Simulation summary

Meep, on PBEsol gives La4Ni2InB6 [R-3m] (gap: HSE06, wavelength: 248, period: 100, width: 30, height: 150) an extinction ratio of the wire grid at 248 nm of 26.5 dB and a TM transmittance of the wire-grid polarizer at 248 nm of 47 %.

Meep, on r²SCAN predicts that Ti3Ir2In3 [P-62m] has an extinction ratio of the wire grid at 248 nm of 29.1 dB and a TM transmittance of the wire-grid polarizer at 248 nm of 54 %.

Meep, on r²SCAN with the gap of HSE06 gives LuCu2O4 [I4_1/a] an extinction ratio of the wire grid at 248 nm of 18.3 dB and a TM transmittance of the wire-grid polarizer at 248 nm of 46 %.

Meep, on r²SCAN with the gap of HSE06 predicts that CaCuO2 [P4/mmm] has an extinction ratio of the wire grid at 248 nm of 9.8 dB and a TM transmittance of the wire-grid polarizer at 248 nm of 56 %.